Simulation summary

| formula | space group | theory | result |
|---|---|---|---|
| SrRuZnP | P4/nmm, no. 129 | r2SCAN | average Sr Bader charge 1.38 e; average Ru Bader charge -0.18 e; average Zn Bader charge -0.48 e; average P Bader charge -0.72 e |
| Ca₂ZnGa₃ | Fmmm, no. 69 | r2SCAN | nearest-neighbour Zn–Ga distance 2.52 angstrom; Ga–Ga nearest-neighbor distance 2.54 angstrom; nearest-neighbour Ca–Zn distance 3.17 angstrom; nearest-neighbour Ca–Ga distance 3.18 angstrom |
| Sr₂Ag₃InGa₄ | P-4m2, no. 115 | r2SCAN | abs(CQ) for In 92.1 MHz; highest-frequency In NQR line 15.3 MHz |
| SrTh(PO₄)₂ | C2, no. 5 | r2SCAN | average Sr Bader charge 1.72 e; average Th Bader charge 2.93 e; average P Bader charge 3.86 e; average O Bader charge -1.55 e |
| CsPm(SO₄)₂ | P-3, no. 147 | r2SCAN shifted to the HSE06 gap | long-wavelength refractive index 1.55; optical permittivity ε_opt 2.40; RI at 589 nm 1.56; optical anisotropy Δn in the long-wavelength limit 0.016; Δn(589 nm) 0.017; V-number 67 |
| LiCeF₅ | I4₁/a, no. 88 | r2SCAN | elastic modulus c11 79.2 GPa; elastic modulus c12 52.5 GPa; elastic modulus c13 38.7 GPa; elastic modulus c33 92.7 GPa; elastic modulus c44 45.6 GPa; elastic modulus c66 54.4 GPa |
| Ag₂Au₆Si | P-62m, no. 189 | r2SCAN | EFG tensor eigenvalue Vzz for Ag 3.43 ×10²¹ V/m²; asymmetry parameter of the electric field gradient at Ag 0.00; EFG tensor eigenvalue Vzz for Si 1.29 ×10²¹ V/m²; asymmetry parameter of the electric field gradient at Si 0.00 |
| CsCeZnS₃ | Cmcm, no. 63 | r2SCAN+rVV10 | mean atomic volume 28.6 Å^3/atom |
| Rb₃NbTe₃Se | R3m, no. 160 | r2SCAN | non-SOC r2SCAN band gap 1.44 eV |
| Nb6FeAl2 | P-62m | r2SCAN | avg. Bader vol. (Nb) 17.4 Å3; avg. Bader vol. (Fe) 16.0 Å3; avg. Bader vol. (Al) 15.9 Å3 |
| MoPdAu | I4mm | r2SCAN | ΔEf 0.04 eV/atom |
| AuSb5 | C2/m | r2SCAN+rVV10 | (ρλ)_max (worst transport axis) 12.4 ×10⁻¹⁶ Ω m² |
| Be4H7Br | Pmn21 | r2SCAN | average electron effective mass 0.64 m0 |
| Cs₂UOI₅ | I4mm, no. 107 | r2SCAN+U | magnetization M 0.00 μ_B/atom |
| Au2F | C2 | r2SCAN | (ρλ)_max (worst transport axis) 38.5 ×10⁻¹⁶ Ω m² |
| FeV₂O₆ | C2/m, no. 12 | r2SCAN+U | mean atomic volume 11.3 Å^3/atom |
| MgPdIn | Pnma, no. 62 | r2SCAN | width of the hyperbolic region 0.00 eV; mean imaginary dielectric constant ε₂ due to interband transitions at wavelengths of 800 to 2500 nm 38 |
| Ba3PuSe7 | Imm2 | r2SCAN+rVV10 | average Ba Bader charge 1.44 e; average Pu Bader charge 1.84 e; average Se Bader charge -0.88 e |
| Cr3Sn2Se6 | C2/m | r2SCAN | EFG tensor eigenvalue Vzz for Sn -3.37 ×10²¹ V/m²; asymmetry parameter of the electric field gradient at Sn 0.29 |
| Bi₂FeTiO₆ | C2/c, no. 15 | r2SCAN+U | mean atomic volume 12.7 Å^3/atom |
| MgCoRhGa | F-43m, no. 216 | r2SCAN | G-modulus 79.7 GPa; Young's modulus E 200 GPa; Poisson's ratio ν 0.26; density ρ 7.90 g/cm3; bulk modulus −V(∂P/∂V) 137 GPa; universal anisotropy index A^U 0.40 |
| PaRu₂Au | P4/mmm, no. 123 | r2SCAN | mean imaginary dielectric constant ε₂ due to interband transitions at wavelengths of 800 to 2500 nm 28 |
| Hf₂ZrNi₂Pd₂As₄ | Pm, no. 6 | r2SCAN | EFG tensor eigenvalue Vzz for Zr -2.67 ×10²¹ V/m²; asymmetry parameter of the electric field gradient at Zr 0.25; abs(CQ) for Zr 11.4 MHz; highest-frequency Zr NQR line 3.37 MHz |
| PdSe₂ | Pnnm, no. 58 | r2SCAN | width of the hyperbolic region 0.00 eV; mean imaginary dielectric constant ε₂ due to interband transitions at wavelengths of 800 to 2500 nm 20 |
| C₇H₁₄F₃O₃STe₂ | P-1, no. 2 | r2SCAN+rVV10 | distance to the convex hull 218 meV/atom; cohesive energy per atom 4.05 eV/atom; density ρ 2.53 g/cm3; ΔEf with SOC -0.517 eV/atom |
| Ba₇Fe₅Ge₂O₂₀ | R-3m, no. 166 | r2SCAN+U | magnetization M 0.18 μ_B/atom |
| Y₆GaBi₂ | P-62m, no. 189 | r2SCAN+rVV10 | abs(CQ) for Bi 6.38 MHz; highest-frequency Bi NQR line 1.06 MHz |
| YFe₅B₂ | Immm, no. 71 | r2SCAN | Drude plasma energy ħΩ_p 4.09 eV; RMS Fermi velocity 4.51 ×10⁵ m/s; ρλ 14.0 ×10⁻¹⁶ Ω m²; smallest principal plasma frequency 3.72 eV; maximum plasma frequency 4.27 eV; ρ × λ (best axis) 12.8 ×10⁻¹⁶ Ω m² |
| Tl₂BiAuCl₆ | P1, no. 1 | r2SCAN+rVV10 | avg. Bader vol. (Tl) 31.6 Å3; avg. Bader vol. (Bi) 20.3 Å3; avg. Bader vol. (Au) 25.3 Å3; avg. Bader vol. (Cl) 30.2 Å3 |
| BaMgGa | Pnma, no. 62 | r2SCAN | mean atomic volume 29.6 Å^3/atom |
| Sr2Pd6AuSb | C2/m | HSE06 | theoretical band gap including spin-orbit coupling 0.00 eV |
| Ba2CoNpO6 | Fm-3m | r2SCAN+U | magnetization M 0.40 μ_B/atom |